First-principles data

- Y3Ge5Br (Pmmn): DFT (PBEsol) net spin moment 0.00 μB/atom